Computed values

- the reaction AlH(CH3)F* → Al(CH3)F* + H* on Al/Rh-terminated RhAl(110): RPBE//rev-vdW-DF2 (remark: this method puts whole depositions too far uphill) ΔrE for separately adsorbed species 0.04 eV
- SiCl2(CH3)2(a) → SiCl2CH3(a) + CH3(a) on the ruthenium (0001) surface: rev-vdW-DF2 (remark: not checked against measurements) ΔrE for separately adsorbed species -1.39 eV
- reaction RhO(cod)* → Rh(cod)* + O* on Rh(111), cod: 1,5-cyclooctadiene: optB88-vdW//rev-vdW-DF2 (remark: this method puts whole depositions too far uphill) ΔrE for separately adsorbed species -0.12 eV
- reaction Mo(N(CH3)2)2* + H* → Mo(N(CH3)2)* + HN(CH3)2* on Si-terminated tetragonal MoSi2(112): rev-vdW-DF2 (remark: this method puts whole depositions too far uphill) ΔrE for separately adsorbed species 0.64 eV
- formation of Si(CH3)2(OC(CH3)(CHC(CH3)(O)))* and CH3* from Si(CH3)3(OC(CH3)(CHC(CH3)(O)))* on the Mo(110) slab: RPBE//rev-vdW-DF2 (remark: not checked against measurements) ΔrE for separately adsorbed species -0.48 eV
- methylated a-SiO2 slab modeling SiOCH, bearing 2.8 Si-CH3 groups and 1.4 OH groups per nm², reaction O-H* + CoCp2 → O-Co(C5H5)* + CpH (CoCp2 = bis(cyclopentadienyl)cobalt), surface cell area 1.45 nm²: HSE06-D3(BJ)//r2SCAN+rVV10 (remark: not checked against measurements; its electronic state is in doubt; one patch of a glass that a learned potential made; the slab may have a lower form) energy of the separated products relative to the separated reactants 0.22 eV, E_des of the gaseous product 0.57 eV
- the reaction SiF3* → SiF2* + F* on Si-terminated NiSi2(111): r2SCAN+rVV10//rev-vdW-DF2 (remark: not checked against measurements) ΔrE for separately adsorbed species 0.45 eV
- C2H4(a) → CH2CH(a) + H(a) on the Ir(111) surface with a preadsorbed carbon density of 3.9 atoms/nm², supercell area of 1.03 nm²: optB88-vdW//rev-vdW-DF2 (remark: not checked against measurements; the layer rearranges into a lower form than its reference; the search may have missed a lower arrangement of the layer) ΔrE for separately adsorbed species 0.18 eV
- bare (110) face of tungsten, reaction [C5H7O2]* + Mo(MeCp)(CO)2(NO) → [C5H7O2]Mo(MeCp)(CO)(NO)* + CO (Mo(MeCp)(CO)2(NO) = dicarbonyl(methylcyclopentadienyl)(nitrosyl)molybdenum) at a full inhibitor layer of acetylacetone (enol) (bound by Hacac → C5H7O2* + ½ H2; 2.7 per nm²), surface cell area 1.48 nm²: r2SCAN+rVV10 (remark: not checked against measurements; the separated products may be too high) energy of the separated products relative to the separated reactants 1.98 eV
- bare (111) face of copper, reaction Hf(NMe2)4 → C8H23HfN4* + H* (by C-H scission; Hf(NMe2)4 = tetrakis(dimethylamido)hafnium) at a full inhibitor layer of pivalic acid (bound by tBuCOOH → C5H9O2* + ½ H2; 3.4 per nm²), surface cell area 1.48 nm²: rev-vdW-DF2//r2SCAN+rVV10 (remark: not checked against measurements; a product has no bond to the surface, and might desorb; the inhibitors move aside, over an unknown barrier) reaction energy to the adsorbed products, relative to the separated reactants 0.82 eV
- amorphous HfO2 with 6.7 OH/nm², reaction Zr(NMe2)4 → ZrC8H24N4(H)* (in which the surface's O-H bond parts, with what it took from the surface in brackets; Zr(NMe2)4 = tetrakis(dimethylamido)zirconium), surface cell area 1.19 nm²: optB88-vdW//r2SCAN+rVV10 (remark: not checked against measurements; one patch of a glass that a learned potential made) reaction energy to the adsorbed products, relative to the separated reactants -2.90 eV